Q: What does r2SCAN+rVV10 give for PbIn2PaBr8 in P2/m?
A: The volume is 37.7 Å^3/atom.

Task: estimate the r2SCAN+rVV10 result for MnSn3Se4 in Cmmm.
Answer: logarithmic derivative of the magnetic moment with respect to volume 0.15 and K 59.2 GPa

Q: What does r2SCAN meta-GGA give for Co5ZnGa4 in P4/mmm?
A: The Co 3d PDOS at E_F (states/eV/Co atom) is 0.43, the Zn 3d PDOS at E_F (states/eV/Zn atom) is 0.020, the Ga 4s PDOS at E_F (states/eV/Ga atom) is 0.007 and the Ga 4p PDOS at E_F (states/eV/Ga atom) is 0.083.

Q: What does r2SCAN meta-GGA give for Ti3Ta2Nb7 in Immm?
A: The Drude plasma energy ħΩ_p is 5.66 eV, the r.m.s. Fermi speed is 3.87 ×10⁵ m/s, the product of resistivity and mean free path is 6.41 ×10⁻¹⁶ Ω m², the minimum plasma energy ħω_p is 4.64 eV, the maximum plasma energy ħω_p is 6.96 eV and the product of bulk resistivity and mean free path (ρ_0λ) along the optimal axis is 4.12 ×10⁻¹⁶ Ω m².

Q: What does r2SCAN meta-GGA give for Mg3PtAu2Ga3 in P-62m?
A: The average Bader charge of Mg is 1.62 e, the average Bader charge of Pt is -1.80 e, the average Bader charge of Au is -1.81 e and the average Bader charge of Ga is 0.19 e.

Task: estimate the r2SCAN+rVV10 result for ScSe2 in P-1.
Answer: bulk modulus 33 GPa

Task: estimate the r2SCAN meta-GGA result for Ho4TiO4Se4 in C2/m (remark: 4f levels left out).
Answer: energy above the convex hull 0.0 meV per atom and D_calc 7.42 g/cc

Task: estimate the r2SCAN+rVV10 result for RhVTe4 in Cm.
Answer: Rh 4d orbital occupancy per atom 8.3, E_F-referenced center of mass of the occupied Rh 4d partial DOS -2.93 eV, V 3d orbital occupancy per atom 3.9, E_F-referenced center of mass of the occupied V 3d partial DOS -1.59 eV, Te 5s orbital occupancy per atom 1.8 and E_F-referenced center of mass of the occupied Te 5s partial DOS -11.36 eV

Q: What does r2SCAN meta-GGA give for Sr2AgZn2 in C2/m?
A: The resistivity–mean free path product along the worst axis is 37.4 ×10⁻¹⁶ Ω m².

Task: estimate the HSE06 hybrid DFT result for Li4In3RhO8 in R-3m.
Answer: calculated band gap E_g 3.70 eV

Q: What does r2SCAN shifted to the HSE06 gap give for RbBa2PtO4 in I4/mmm?
A: The calculated onset energy in excess of the band gap E_g is 0.11 eV, the energy at which direct absorption first reaches 10 per micrometre is 1.84 eV, the linear absorption coefficient (direct transitions, 589 nm) is 2.7 per μm and the theoretical maximum power conversion efficiency of a 0.5 μm thick solar cell from direct absorption is 20.8 %.

Task: estimate the r2SCAN meta-GGA result for YZnAl3 in I4mm.
Answer: imaginary part of the dielectric constant due to interband transitions at 3 eV 24 and imaginary part of the dielectric constant due to interband transitions at 5 eV 6.1

Q: What does r2SCAN meta-GGA give for SrPtCuIn5 in Imm2?
A: The bare intraband plasma frequency ħω_p is 4.62 eV, the smallest principal Drude plasma energy ħω_p is 4.32 eV, the energy of the lowest plasmon mode is 11.76 eV, the plasmonic FOM (−Re ε/Im ε) at 633 nm is 0.54, the opaque-surface solar absorptance α_sol is 33 % and the daylight transmittance of a 10 nm film is 20 %.

Q: What does r2SCAN shifted to the HSE06 gap give for lithium scandate (LiScO2) in I41/amd?
A: The ordinary refractive index at 589 nm is 1.93 and the real part of the refractive index for E ∥ c at 589 nm is 1.94.

Task: estimate the r2SCAN meta-GGA result for Ti4Zn2O in Fd-3m.
Answer: average Bader charge of Ti 1.06 e, average Bader charge of Zn -1.39 e and average Bader charge of O -1.47 e

Q: What does r2SCAN+U+rVV10 give for C4H20Cl4CoN2O4 in P-1?
A: The energy above the convex hull is 79 meV per atom and the D_calc is 1.78 g/cc.

Task: estimate the r2SCAN meta-GGA result for CrFePd4 in P4/mmm.
Answer: volume 14.3 Å^3/atom

Q: What does r2SCAN meta-GGA give for Zr4NiCuP2 in Pm?
A: The E_form is -1.01 eV/atom.

Task: estimate the r2SCAN + spin-orbit coupling result for BaSr2TeO6 in P21/c.
Answer: spin splitting of the valence band 0.00 meV, valence-band spin-splitting strength α_v 0.00 eV Å, conduction-band spin splitting 0.00 meV and SOC-induced spin-splitting parameter α (conduction band) 0.00 eV Å

Task: estimate the r2SCAN meta-GGA result for Cs2RbRhF6 in Fm-3m.
Answer: E_form -2.64 eV/atom

Q: What does r2SCAN meta-GGA give for V2Zn3 in I4/mmm?
A: The bare intraband plasma frequency ħω_p is 3.66 eV, the energy of the lowest plasmon mode is 15.44 eV, the opaque-surface solar absorptance α_sol is 45 %, the daylight transmittance of a 10 nm film is 15 % and the ⟨ε_2^inter⟩ (800–2500 nm) is 23.

Q: What does r2SCAN meta-GGA give for Y4PdS3 in Cmmm?
A: The Y 4d orbital occupancy per atom is 2.1, the Pd 4d orbital occupancy per atom is 9.3, the E_F-referenced center of mass of the occupied Pd 4d partial DOS is -3.62 eV, the S 3p orbital occupancy per atom is 4.7 and the E_F-referenced center of mass of the occupied S 3p partial DOS is -5.20 eV.

Q: What does r2SCAN meta-GGA give for Fe6AlSi in P4/mmm?
A: The calculated band gap E_g is 0.00 eV.

Q: What does r2SCAN meta-GGA give for Sc3Sn in I4/mmm?
A: The Sn magnetic moment is -0.03 μ_B.

Task: estimate the r2SCAN meta-GGA result for tricopper silicide (Cu3Si) in Pmmm.
Answer: bulk modulus 157 GPa

Q: What does r2SCAN meta-GGA give for Hf3NbAl2C2 in P3m1?
A: The 11 component of the elastic stiffness tensor in Voigt notation is 312 GPa, the 12 component of the elastic stiffness tensor in Voigt notation is 68.5 GPa, the 13 component of the elastic stiffness tensor in Voigt notation is 88.6 GPa, the 33 component of the elastic stiffness tensor in Voigt notation is 275 GPa, the 44 component of the elastic stiffness tensor in Voigt notation is 122 GPa and the 14 component of the elastic stiffness tensor in Voigt notation is -1.1 GPa.

Task: estimate the r2SCAN+rVV10 shifted to the HSE06 gap result for RbCuPuCl5 in C2/c.
Answer: n(0) 1.77, clamped-ion dielectric permittivity ε(∞) 3.14, refractive index at 589 nm 1.84, zero-frequency electronic birefringence Δn(0) 0.060, double refraction for 589 nm light 0.085 and Abbe coefficient 10

Task: estimate the r2SCAN meta-GGA result for Ru4ZnP2 in Pnma.
Answer: D(E_F) 0.17 per eV per atom

Task: estimate the r2SCAN+rVV10 result for Ba2InGaSe5 in Cmc21.
Answer: electron effective mass m_n* (density of states) 0.77 m_0, N_c at 300 K 1.7e+19 per cm³, energy of the next conduction band above the lowest one 0.15 eV, hole effective mass m_h* 1.2 m_0, m*_DOS,h 1.4 m_0 and N_V (300 K) 4e+19 per cm³

Q: What does r2SCAN+rVV10 give for CrPSe3 in Pnma?
A: The electron effective mass along b is 0.15 m_0, the electron m* (∥ a) is 2.2 m_0 and the electron effective mass along c is 3.2 m_0.

Q: What does r2SCAN meta-GGA give for Gd3Si2S8Br in C2/c?
A: The 44 component of the elastic stiffness tensor in Voigt notation is 35.7 GPa, the 55 component of the elastic stiffness tensor in Voigt notation is 15.6 GPa, the 66 component of the elastic stiffness tensor in Voigt notation is 8.0 GPa, the 15 component of the elastic stiffness tensor in Voigt notation is 9.2 GPa, the 25 component of the elastic stiffness tensor in Voigt notation is -4.2 GPa and the 35 component of the elastic stiffness tensor in Voigt notation is -5.2 GPa.

Q: What does r2SCAN meta-GGA give for MgZr6Zn2 in C2/m?
A: The Drude plasma energy ħΩ_p is 2.84 eV, the r.m.s. Fermi speed is 2.78 ×10⁵ m/s, the product of resistivity and mean free path is 18.4 ×10⁻¹⁶ Ω m², the minimum plasma energy ħω_p is 2.64 eV, the maximum plasma energy ħω_p is 3.02 eV and the product of bulk resistivity and mean free path (ρ_0λ) along the optimal axis is 16.8 ×10⁻¹⁶ Ω m².